tetragonal K-Sr-Zn compound KSr3Zn2 (P4mm)
functional: SevenNet-0 (machine-learned potential)
modulus of rigidity (Hill average): 6.84 GPa
modulus of elasticity (Hill average): 17.70 GPa
single-crystal elastic constant C11: 28.11 GPa
single-crystal elastic constant C12: 6.16 GPa
single-crystal elastic constant C13: 8.17 GPa
single-crystal elastic constant C33: 27.29 GPa

orthorhombic ordered GaP0.6Sb0.4 (Imm2)
functional: PET-OMAD-S (machine-learned potential)
modulus of rigidity (Hill average): 35.42 GPa
modulus of elasticity (Hill average): 89.70 GPa
isotropic Poisson ratio (VRH): 0.266
empirical Vickers hardness estimate: 5.348 GPa
longitudinal wave speed cL in a polycrystal: 4.749 km/s
aggregate shear-wave velocity VS: 2.680 km/s

tetragonal Sc-Ag-Al compound Sc4AgAl3 (I4/mmm)
functional: PET-OMat-S (machine-learned potential)
remark: doubtful: it relaxed to a cell whose proportions differ from the given one's by over 8%
modulus of rigidity (Hill average): 35.23 GPa
modulus of elasticity (Hill average): 91.51 GPa
single-crystal elastic constant C11: 142.2 GPa
single-crystal elastic constant C12: 11.28 GPa
single-crystal elastic constant C13: 72.15 GPa
single-crystal elastic constant C33: 87.54 GPa

tetragonal ordered Cs0.5Rb1.5Se (P-4m2)
functional: PET-OMat-S (machine-learned potential)
modulus of rigidity (Hill average): 5.72 GPa
modulus of elasticity (Hill average): 15.01 GPa
single-crystal elastic constant C11: 21.30 GPa
single-crystal elastic constant C12: 11.00 GPa
single-crystal elastic constant C13: 7.96 GPa
single-crystal elastic constant C33: 23.54 GPa

orthorhombic sodium titanium selenide (Na2TiSe3) (Imm2)
functional: MACE-MPA-0 (machine-learned potential)
modulus of rigidity (Hill average): 4.89 GPa
modulus of elasticity (Hill average): 13.75 GPa
isotropic Poisson ratio (VRH): 0.407
longitudinal wave speed cL in a polycrystal: 3.249 km/s
aggregate shear-wave velocity VS: 1.288 km/s
θD^el: 138.2 K

YZr3Co6Al2 (R3m)
functional: PET-OMat-S (machine-learned potential)
modulus of rigidity (Hill average): 63.82 GPa
modulus of elasticity (Hill average): 167.2 GPa
Γ-point frequency of the computational cell's topmost phonon branch: 421.6 cm^-1
mixing energy relative to Zr2Co3Al and Y2Co3Al in the R-3m structure: 13.57 meV/atom
isotropic Poisson ratio (VRH): 0.310
longitudinal wave speed cL in a polycrystal: 5.668 km/s

tetragonal zirconium platinum oxide (ZrPtO4) (I4_1md)
functional: SevenNet-l3i5 (machine-learned potential)
modulus of rigidity (Hill average): 60.57 GPa
modulus of elasticity (Hill average): 165.6 GPa
single-crystal elastic constant C11: 385.9 GPa
single-crystal elastic constant C12: 30.44 GPa
single-crystal elastic constant C13: 183.7 GPa
single-crystal elastic constant C33: 334.3 GPa

cubic Ti-Ni-Pt compound TiNi4Pt (F-43m)
functional: SevenNet-l3i5 (machine-learned potential)
modulus of rigidity (Hill average): 86.31 GPa
modulus of elasticity (Hill average): 229.9 GPa
single-crystal elastic constant C11: 324.1 GPa
single-crystal elastic constant C12: 179.9 GPa
single-crystal elastic constant C44: 97.36 GPa
isotropic Poisson ratio (VRH): 0.332

rhombohedral InAsO3 (R3m)
functional: MACE-MPA-0 (machine-learned potential)
modulus of rigidity (Hill average): 24.29 GPa
modulus of elasticity (Hill average): 66.00 GPa
single-crystal elastic constant C11: 149.8 GPa
single-crystal elastic constant C12: 91.32 GPa
single-crystal elastic constant C13: 41.69 GPa
single-crystal elastic constant C33: 93.80 GPa

CuMg2As2O8 (P-1)
functional: DFT-PBEsol
modulus of rigidity (Hill average): 37.86 GPa
modulus of elasticity (Hill average): 96.78 GPa
maximum local spin moment: 0.624 μB
isotropic Poisson ratio (VRH): 0.278
longitudinal wave speed cL in a polycrystal: 5.457 km/s
aggregate shear-wave velocity VS: 3.025 km/s

Zn2SnSiSb3P (P1)
functional: PET-MAD-S 1.6 (machine-learned potential)
modulus of rigidity (Hill average): 30.85 GPa
modulus of elasticity (Hill average): 77.65 GPa
Γ-point frequency of the computational cell's topmost phonon branch: 399.7 cm^-1
mixing energy relative to Zn2SnSiP4 and Zn2SnSiSb4 in the I-4 structure: 29.91 meV/atom
isotropic Poisson ratio (VRH): 0.259
longitudinal wave speed cL in a polycrystal: 4.274 km/s

tetragonal Mg-La-Zn-In compound MgLaZn2In (I-4m2)
functional: PET-OMat-S (machine-learned potential)
modulus of rigidity (Hill average): 26.27 GPa
modulus of elasticity (Hill average): 67.87 GPa
single-crystal elastic constant C11: 72.59 GPa
single-crystal elastic constant C12: 46.67 GPa
single-crystal elastic constant C13: 42.45 GPa
single-crystal elastic constant C33: 80.10 GPa